Computed values

r2SCAN on r2SCAN+rVV10 geometries predicts that a surface Si atom (bonded to 3 Si, and to Si of the adsorbate; level with the adsorbate-free surface's top heavy atom) beside the adsorbed product of the step Si-H* + SiH3(NiPr2) → Si-SiH3* + HNiPr2 on Si(110) with a full monolayer of H, one bound to each top Si atom (coverage 0.80 per nm²) (remark: the product may have lower forms) has a ground-state QTAIM charge of Si of -0.13 e and a Si Bader charge (core-hole state, incl. hole charge) of -1.58 e.
r2SCAN on r2SCAN+rVV10 geometries gives a surface Si atom (bonded to 2 Si and Ge, and to O of the adsorbate; 0.7 Å below the adsorbate-free surface's top heavy atom) beside intact adsorbed H2O on adsorbate-free (100) surface of Si$_{0.5}$Ge$_{0.5}$ with p(2×2)-ordered tilted dimers (coverage 0.82 per nm²) (remark: one random arrangement of the alloy) a ground-state QTAIM charge of Si of 0.19 e and a Si Bader charge (core-hole state, incl. hole charge) of -0.49 e.
r2SCAN on r2SCAN+rVV10 geometries gives a surface Si atom (bonded to 3 N; 0.2 Å below the adsorbate-free surface's top heavy atom; Si-N 1.64 to 1.67 Å) beside reacted SiCl4 (split into Cl2Si (on N) and 2 × Cl (on Si)) on bare β-Si3N4(10-10) (coverage 0.76 per nm²) (remark: other products may be lower) a ground-state QTAIM charge of Si of 2.96 e and a Si Bader charge (core-hole state, incl. hole charge) of 2.78 e.